Simulation summary

Within HSE06 hybrid DFT, perovskite TbCrO$_{3}$ is found to have a mean altermagnetic spin-splitting energy calculated with the HSE06 hybrid functional of 0.023 eV.

LiNbO3-type FeGaO$_{3}$ was studied in HSE06 hybrid DFT, where its mean altermagnetic spin-splitting energy calculated with the HSE06 hybrid functional equals 0.041 eV.

GeV$_{4}$Te$_{4}$S$_{4}$ (F-43m) was studied in a test of r2SCAN's magnetic order (no splitting calculated) (remark: not an altermagnet), where its mean altermagnetic spin-splitting energy calculated with the HSE06 hybrid functional equals 0.000 eV.

NaGdTiO$_{4}$ (Pbcm) was studied in a test of r2SCAN+U's magnetic order (no splitting calculated) (remark: not an altermagnet), where its mean altermagnetic spin-splitting energy calculated with the HSE06 hybrid functional equals 0.000 eV.

Within a test of r2SCAN's magnetic order (no splitting calculated), lacunar spinel GeV$_{4}$S$_{8}$ (remark: not an altermagnet) is found to have a mean altermagnetic spin-splitting energy calculated with the HSE06 hybrid functional of 0.000 eV.

Within a test of r2SCAN+U's magnetic order (no splitting calculated), Rb2Cu9CdV6O26 (Pm) (remark: not an altermagnet) is found to have a mean altermagnetic spin-splitting energy calculated with the HSE06 hybrid functional of 0.000 eV.

Within a study of an altermagnet's splitting in HSE06 (with r2SCAN+U's k-mesh correction), CrF$_{3}$ (R-3c) (remark: from a coarse k-mesh) is found to have a mean altermagnetic spin-splitting energy calculated with the HSE06 hybrid functional of 0.017 eV.

Within a test of r2SCAN's magnetic order (no splitting calculated), MnGa$_{4}$O$_{8}$ (C2/m) (remark: not an altermagnet) is found to have a mean altermagnetic spin-splitting energy calculated with the HSE06 hybrid functional of 0.000 eV.

Within a test of r2SCAN+U's magnetic order (no splitting calculated), Bi$_{2}$Cu$_{5}$B$_{4}$O$_{14}$ (P-1) (remark: not an altermagnet) is found to have a mean altermagnetic spin-splitting energy calculated with the HSE06 hybrid functional of 0.000 eV.

alpha-Gd$_{2}$Mo$_{3}$O$_{12}$ was studied in a test of r2SCAN+U's magnetic order (no splitting calculated) (remark: not an altermagnet), where its mean altermagnetic spin-splitting energy calculated with the HSE06 hybrid functional equals 0.000 eV.

Sr$_{2}$MnSi$_{2}$O$_{7}$ (P-42$_{1}$m) was studied in HSE06 hybrid DFT, where its mean altermagnetic spin-splitting energy calculated with the HSE06 hybrid functional equals 0.000 eV.

Within a study of an altermagnet's splitting in HSE06 (with r2SCAN+U's k-mesh correction), NiTeO$_{3}$ (Pnma) (remark: from a coarse k-mesh) is found to have a mean altermagnetic spin-splitting energy calculated with the HSE06 hybrid functional of 0.027 eV.

CuC$_{6}$N$_{2}$H$_{16}$Br$_{4}$ (P-1) was studied in a test of r2SCAN+rVV10's magnetic order (no splitting calculated) (remark: not an altermagnet), where its mean altermagnetic spin-splitting energy calculated with the HSE06 hybrid functional equals 0.000 eV.

CuMg$_{2}$IrO$_{6}$ (P2$_{1}$/c) was studied in HSE06 hybrid DFT, where its mean altermagnetic spin-splitting energy calculated with the HSE06 hybrid functional equals 0.086 eV.

TlPdF$_{6}$ (P2$_{1}$/c) was studied in HSE06 hybrid DFT, where its mean altermagnetic spin-splitting energy calculated with the HSE06 hybrid functional equals 0.005 eV.

Within a test of r2SCAN+U's magnetic order (no splitting calculated), bunsenite (NiO) (remark: not an altermagnet) is found to have a mean altermagnetic spin-splitting energy calculated with the HSE06 hybrid functional of 0.000 eV.

ZnCr$_{2}$O$_{4}$ (Fd-3m) was studied in a test of r2SCAN's magnetic order (no splitting calculated) (remark: not an altermagnet), where its mean altermagnetic spin-splitting energy calculated with the HSE06 hybrid functional equals 0.000 eV.

Within a test of r2SCAN+U's magnetic order (no splitting calculated), SrV4O8 (P21/c) (remark: not an altermagnet) is found to have a mean altermagnetic spin-splitting energy calculated with the HSE06 hybrid functional of 0.000 eV.

α-Cu$_{3}$V$_{2}$O$_{8}$ was studied in a test of r2SCAN+rVV10's magnetic order (no splitting calculated) (remark: not an altermagnet), where its mean altermagnetic spin-splitting energy calculated with the HSE06 hybrid functional equals 0.000 eV.

K$_{2}$CeMnO$_{4}$ (P2/m) was studied in a test of r2SCAN+U's magnetic order (no splitting calculated) (remark: not an altermagnet), where its mean altermagnetic spin-splitting energy calculated with the HSE06 hybrid functional equals 0.000 eV.

double perovskite Sr$_{2}$CrSbO$_{6}$ (C2/m) was studied in a test of r2SCAN+U's magnetic order (no splitting calculated) (remark: not an altermagnet), where its mean altermagnetic spin-splitting energy calculated with the HSE06 hybrid functional equals 0.000 eV.

Within a test of r2SCAN+U's magnetic order (no splitting calculated), Sm2MnTiO6 (P21/c) (remark: not an altermagnet) is found to have a mean altermagnetic spin-splitting energy calculated with the HSE06 hybrid functional of 0.000 eV.

Within a test of r2SCAN's magnetic order (no splitting calculated), Mn$_{2}$V$_{3}$O$_{8}$ (C2/m) (remark: not an altermagnet) is found to have a mean altermagnetic spin-splitting energy calculated with the HSE06 hybrid functional of 0.000 eV.

Within a test of r2SCAN+U's magnetic order (no splitting calculated), Cu$_{3}$MgV$_{4}$O$_{14}$ (P1) (remark: not an altermagnet) is found to have a mean altermagnetic spin-splitting energy calculated with the HSE06 hybrid functional of 0.000 eV.

Within a test of r2SCAN+U's magnetic order (no splitting calculated), CuZnP$_{2}$O$_{7}$ (C2) (remark: not an altermagnet) is found to have a mean altermagnetic spin-splitting energy calculated with the HSE06 hybrid functional of 0.000 eV.

pyrochlore Gd$_{2}$Sn$_{2}$O$_{7}$ was studied in HSE06 hybrid DFT, where its mean altermagnetic spin-splitting energy calculated with the HSE06 hybrid functional equals 0.0258 eV.

Within a test of r2SCAN+rVV10's magnetic order (no splitting calculated), (NH$_{4}$)$_{2}$Cu(C$_{2}$O$_{4}$)$_{2}$ (P2$_{1}$/c) (remark: not an altermagnet) is found to have a mean altermagnetic spin-splitting energy calculated with the HSE06 hybrid functional of 0.000 eV.

orthorhombic LaFeO3 (Pnma) was studied in HSE06 hybrid DFT, where its mean altermagnetic spin-splitting energy calculated with the HSE06 hybrid functional equals 0.0152 eV.

Within a test of r2SCAN+rVV10's magnetic order (no splitting calculated), TlCu(CO$_{3}$)(OH) (P6$_{3}$/m) (remark: not an altermagnet) is found to have a mean altermagnetic spin-splitting energy calculated with the HSE06 hybrid functional of 0.000 eV.

Within a test of r2SCAN+U's magnetic order (no splitting calculated), RbNiCoF6 (Imma) (remark: not an altermagnet) is found to have a mean altermagnetic spin-splitting energy calculated with the HSE06 hybrid functional of 0.000 eV.

Within a test of r2SCAN+U's magnetic order (no splitting calculated), GaCrF$_{6}$ (R-3) (remark: not an altermagnet) is found to have a mean altermagnetic spin-splitting energy calculated with the HSE06 hybrid functional of 0.000 eV.

Ba4Mn3O10 (Cmce) was studied in HSE06 hybrid DFT, where its mean altermagnetic spin-splitting energy calculated with the HSE06 hybrid functional equals 0.007 eV.